Simulation summary

the tantalum vanadium boride TaVB4 (space group P6/mmm) was studied in OFR2, where its formation energy equals -0.7 eV/atom.
Within PBEsol+D3(BJ), Ba2CdGa2O6 (space group C2/m) is found to have a formation energy of -2.1 eV/atom.
the lanthanum platinum germanide La2PtGe (space group Amm2) was studied in GGA-PBEsol, where its formation energy equals -1.0 eV/atom.
Within r²SCAN+rVV10, Cu2P (space group Fm-3m) is found to have a formation energy of -0.1 eV/atom.
copper(I) tetrabromoaluminate (CuAlBr4) (space group I-4) was studied in HSE, where its formation energy equals -1.1 eV/atom.
Within GGA-PBEsol, intermetallic In4Bi (space group P-3m1) is found to have a formation energy of 0.0 eV/atom.
the titanium zirconium bismuth antimonide Ti2Zr2BiSb (space group Cmcm) was studied in r²SCAN+SOC, where its formation energy equals -0.4 eV/atom.
the zirconium iron germanide Zr8Fe3Ge (space group P422) was studied in r²SCAN+rVV10, where its formation energy equals -0.2 eV/atom.
the strontium lanthanum rhodium nitride SrLaRh2N2 (space group P-4m2) was studied in GGA-PBEsol, where its formation energy equals -0.8 eV/atom.
intermetallic K2SrIn (space group P4/mmm) was studied in r²SCAN, where its formation energy equals 0.1 eV/atom.
In5AlP4As2 (space group P3m1) was studied in HSE (remark: doubtful: it includes the strain energy of another functional's geometry), where its formation energy equals -0.4 eV/atom.
Within r²SCAN+D3(BJ), the hafnium titanium tin carbide HfTiSn2C4 (space group P3m1) is found to have a formation energy of 0.2 eV/atom.
intermetallic VRuAgAu (space group Pmmm) was studied in WC (remark: doubtful: it includes the strain energy of another functional's geometry), where its formation energy equals 0.2 eV/atom.
Ag2Ga2SeTe3 (space group C2) was studied in MACE-MPA-0 (machine-learned potential), where its formation energy equals -0.4 eV/atom.
Within r²SCAN, the lanthanum ruthenium germanide LaRuGe (space group P63/mmc) is found to have a formation energy of -0.6 eV/atom.
the indium gallium aluminum phosphide In2Ga3AlP6 (space group P3m1) was studied in GGA-PBEsol, where its formation energy equals -0.3 eV/atom.
the zirconium tantalum tin selenide ZrTaSnSe6 (space group P3m1) was studied in r²SCAN+rVV10, where its formation energy equals -0.9 eV/atom.
the magnesium cadmium zinc oxide MgCd2Zn5O8 (space group P3m1) was studied in r²SCAN, where its formation energy equals -1.6 eV/atom.
Within SevenNet-l3i5 (machine-learned potential), the lutetium bismuth oxide LuBiO4 (space group C2/c) is found to have a formation energy of -2.0 eV/atom.
intermetallic Ta2NbAu6 (space group R-3m) was studied in RPA@r²SCAN, where its formation energy equals -0.1 eV/atom.
Ag2ScBO4 (space group I-4) was studied in RPA@r²SCAN, where its formation energy equals -1.9 eV/atom.
intermetallic Mn5Al3 (space group Im-3m) was studied in r²SCAN, where its formation energy equals -0.2 eV/atom.
Within r²SCAN, La4BiSbO4 (space group Cmmm) is found to have a formation energy of -2.9 eV/atom.
intermetallic Ta2Ni3Ir (space group R-3m) was studied in r²SCAN, where its formation energy equals -0.3 eV/atom.